First-principles data

Experimentally, unstrained InGaO3 (β-Ga2O3 type, C2/m) has a band gap of 3.3 eV (approximate). InGaO₃ (R3̄, no. 148) (+3.38% shear strain between [1-100] and [11-20]) was studied in LDA, where its calculated E_g^dir equals 1.437 eV.
Within rev-vdW-DF2, AlB₅N₆ (P6̄2m, no. 189) (+1.5% uniaxial strain along [1-100]) is found to have a directionally averaged hole effective mass (harmonic mean) of 1.016 m₀, an energy difference ΔE with respect to the unstrained lattice of 4.251 meV/atom and an axial stress under uniaxial loading (tensile positive) of 9.453 GPa.